DFT results

According to PET-OMat-S (machine-learned potential), In2Al5As4P3 [R3m, No. 160] has a lowest q = 0 optical phonon frequency ν_opt (minus sign if imaginary) of 33.67 cm-1.

According to DFT (PBEsol), Zr5SiN8 [R-3m, No. 166] (remark: doubtful) has a direction-averaged hole mass m_h (harmonic mean) of 0.597 m₀.

According to MEAM (force field), MnFeNi10 [C2/m, No. 12] (remark: without LO-TO splitting) has a highest phonon wavenumber at q = 0 (without LO–TO splitting) of 312 cm-1.

According to DFT (LDA), SnPbGe3Si3 [Pm, No. 6] has a cell volume per atom of 24.7 A^3/atom.

At the r2SCAN+D3(BJ)-ATM level, Ga6PAs5 [C222, No. 21] shows a formation energy from the elements of -0.46 eV/atom.

According to optB88-vdW, GeTe [Pmn2_1, No. 31] has a calculated lowest direct bandgap of 0.963 eV.

At the DFT (r2SCAN) level, Zn2As [P4/nmm, No. 129] shows a cell volume per atom of 17.4 A^3/atom.

According to DFT (LDA), L1₂-ordered Pd3Ag has an electronic density of states near the Fermi level (within about 0.2 eV) of 1.066 states/eV per atom.

At the r2SCAN-L level, VMo2B2 [P4/mbm] shows a formation energy from the elements of -0.56 eV/atom.

At the DFT (PBEsol) level, Sr2TaNO3 [Cmcm] (-3.6% biaxial strain in the (010) plane, other dimensions held) (remark: doubtful) shows a mean electronic dielectric constant ε_∞ of 6.049 and a static refractive index n(0) averaged over directions of 2.460.

According to hybrid DFT (HSE06), ScHf5 [P-62m, No. 189] has a formation energy from the elements of -0.02 eV/atom.

At the r2SCAN+D3(BJ) level, CaCu4In [F-43m, No. 216] (uniaxially strained by -0.75% along [001]) shows a calculated band gap of 0.00 eV.